Computed values

Task: estimate the a collision-limit estimate on PBE0-D3(BJ) result for the gas-phase reaction P(NMe2) → P + NMe2 (remark: not checked against measurements).
Answer: upper limit of log10 k∞ (k∞ in s⁻¹) at 200 °C -13.2, upper limit of log10 k∞ (k∞ in s⁻¹) at 300 °C -7.9 and upper limit of log10 k∞ (k∞ in s⁻¹) at 400 °C -4.2

Q: What does a collision-limit estimate on ωB97M-V//PBE0-D3(BJ) give for the gas-phase reaction HfH → Hf + H (remark: not checked against measurements; spin-orbit coupling is treated only roughly)?
A: The upper limit of log10 k∞ (k∞ in s⁻¹) at 200 °C is -11.9, the upper limit of log10 k∞ (k∞ in s⁻¹) at 300 °C is -7.2 and the upper limit of log10 k∞ (k∞ in s⁻¹) at 400 °C is -3.9.

Q: What does a collision-limit estimate on PBE0-D3(BJ) give for the gas-phase reaction Sn(NEt2)4 → Sn(NEt2)3 + NEt2 (remark: not checked against measurements)?
A: The upper limit of log10 k∞ (k∞ in s⁻¹) at 200 °C is -2.2, the upper limit of log10 k∞ (k∞ in s⁻¹) at 300 °C is 1.9 and the upper limit of log10 k∞ (k∞ in s⁻¹) at 400 °C is 4.8.

Task: estimate the a collision-limit estimate on CCSD(T)//PBE0-D3(BJ) result for the gas-phase reaction HfCl3(NHMe) → HfCl3 + NHMe (remark: not checked against measurements).
Answer: upper limit of log10 k∞ (k∞ in s⁻¹) at 200 °C -28.4, upper limit of log10 k∞ (k∞ in s⁻¹) at 300 °C -20.2 and upper limit of log10 k∞ (k∞ in s⁻¹) at 400 °C -14.5

Q: What does a collision-limit estimate on ωB97M-V//PBE0-D3(BJ) give for the gas-phase reaction AsMe2F → AsMe2 + F (remark: not checked against measurements)?
A: The upper limit of log10 k∞ (k∞ in s⁻¹) at 200 °C is -33.0, the upper limit of log10 k∞ (k∞ in s⁻¹) at 300 °C is -24.3 and the upper limit of log10 k∞ (k∞ in s⁻¹) at 400 °C is -18.2.

Task: estimate the a collision-limit estimate on ωB97M-V//PBE0-D3(BJ) result for the gas-phase reaction AgCl → Ag + Cl (remark: not checked against measurements).
Answer: upper limit of log10 k∞ (k∞ in s⁻¹) at 200 °C -21.4, upper limit of log10 k∞ (k∞ in s⁻¹) at 300 °C -15.1 and upper limit of log10 k∞ (k∞ in s⁻¹) at 400 °C -10.7

Task: estimate the a collision-limit estimate on PBE0-D3(BJ) result for the gas-phase reaction Al(NH2)2(NMe2) → Al(NH2)2 + NMe2 (remark: not checked against measurements).
Answer: upper limit of log10 k∞ (k∞ in s⁻¹) at 200 °C -20.9, upper limit of log10 k∞ (k∞ in s⁻¹) at 300 °C -13.9 and upper limit of log10 k∞ (k∞ in s⁻¹) at 400 °C -9.0

Task: estimate the a collision-limit estimate on ωB97M-V//PBE0-D3(BJ) result for the gas-phase reaction Zr(allyl)(NMe2)3 → Zr(NMe2)3 + allyl (remark: not checked against measurements).
Answer: upper limit of log10 k∞ (k∞ in s⁻¹) at 200 °C -11.4, upper limit of log10 k∞ (k∞ in s⁻¹) at 300 °C -6.1 and upper limit of log10 k∞ (k∞ in s⁻¹) at 400 °C -2.4